First-principles data

crystal & symmetry & case & theory & plasma frequency (r2SCAN, with any SOC correction) [eV] \\
\hline
Hf$_2$CoIn & C2/m, #12 & - & the bands' velocities (r2SCAN, with PBEsol's spin-orbit correction) & 3.42 \\
HfZr$_5$N$_4$ & C2/m, #12 & - & the bands' velocities (r2SCAN, with PBEsol's spin-orbit correction) & 3.38 \\
Au2HfIn & Fm-3m & - & the bands' velocities (r2SCAN, with PBEsol's spin-orbit correction) & 5.67 \\
TaBSe & R-3m, #166 & - & the bands' velocities (r2SCAN, with PBEsol's spin-orbit correction) & 2.50 \\
TaNi$_5$Zn$_2$ & I4/mmm, #139 & - & the bands' velocities (r2SCAN, with PBEsol's spin-orbit correction) & 3.07 \\
Ca$_2$Tl$_2$N & P-3m1, #164 & spin-orbit: if heavy & the bands' velocities (r2SCAN, with PBEsol's spin-orbit correction) & 2.34 \\
Ta$_4$W$_3$Ru & Pmmm, #47 & - & the bands' velocities (r2SCAN, with PBEsol's spin-orbit correction) & 5.42 \\
ZrReSi & P-62m, #189 & spin-orbit: if heavy & the bands' velocities (r2SCAN, with PBEsol's spin-orbit correction) & 2.17 \\
ScMg$_3$Au$_2$ & Pmc2$_1$, #26 & - & the bands' velocities (r2SCAN, with PBEsol's spin-orbit correction) & 3.55 \\
La$_4$GeTe$_3$ & I4/mmm, #139 & - & the bands' velocities (r2SCAN, with PBEsol's spin-orbit correction) & 3.56 \\
ScHf & Pmma, #51 & spin-orbit: if heavy & the bands' velocities (r2SCAN, with PBEsol's spin-orbit correction) & 2.80 \\
YZrPt6 & P4/mmm & - & the bands' velocities (r2SCAN, with PBEsol's spin-orbit correction) & 3.51 \\
Hf$_2$ReZn & Fm-3m, #225 & - & the bands' velocities (r2SCAN, with PBEsol's spin-orbit correction) & 3.29 \\
Hf$_5$ZnSb$_3$ & P6$_3$/mcm, #193 & - & the bands' velocities (r2SCAN, with PBEsol's spin-orbit correction) & 2.16 \\
Hf$_4$ZnC$_2$N & R-3m, #166 & - & the bands' velocities (r2SCAN, with PBEsol's spin-orbit correction) & 3.08 \\
Ti$_2$NbBi & P4/mmm, #123 & - & the bands' velocities (r2SCAN, with PBEsol's spin-orbit correction) & 3.76 \\
Sc$_2$SbS & P6$_3$/mmc, #194 & spin-orbit: if heavy & the bands' velocities (r2SCAN, with PBEsol's spin-orbit correction) & 3.37 \\
LaSn$_2$ & Cmmm, #65 & - & the bands' velocities (r2SCAN, with PBEsol's spin-orbit correction) & 3.92 \\
titanium tritelluride & P2$_1$/m, #11 & - & the bands' velocities (r2SCAN, with PBEsol's spin-orbit correction) & 3.04 \\
LaTaSi$_3$ & P6$_3$/mmc, #194 & - & the bands' velocities (r2SCAN, with PBEsol's spin-orbit correction) & 3.01 \\
HfGeSe & P4/nmm, #129 & - & the bands' velocities (r2SCAN, with PBEsol's spin-orbit correction) & 2.22 \\
Th3P4-type La$_3$Te$_4$ & - & - & the bands' velocities (r2SCAN, with PBEsol's spin-orbit correction) & 1.99 \\
Th$_3$Pd$_2$Al$_7$ & R-3m, #166 & - & the bands' velocities (r2SCAN, with PBEsol's spin-orbit correction) & 2.35 \\
Sc4Bi3Te & Pmm2 & spin-orbit: if heavy & the bands' velocities (r2SCAN, with PBEsol's spin-orbit correction) & 2.62 \\
ScIrSi & Pnma, #62 & - & the bands' velocities (r2SCAN, with PBEsol's spin-orbit correction) & 1.76 \\
Y$_3$Te$_2$S$_2$ & C2/m, #12 & - & the bands' velocities (r2SCAN, with PBEsol's spin-orbit correction) & 2.86 \\
iridium trioxide & R-3c, #167 & - & the bands' velocities (r2SCAN, with PBEsol's spin-orbit correction) & 2.45 \\
Hf2CBi & P63/mmc & - & the bands' velocities (r2SCAN, with PBEsol's spin-orbit correction) & 5.30 \\
CaAuIn$_2$ & Cmcm, #63 & - & the bands' velocities (r2SCAN, with PBEsol's spin-orbit correction) & 4.34 \\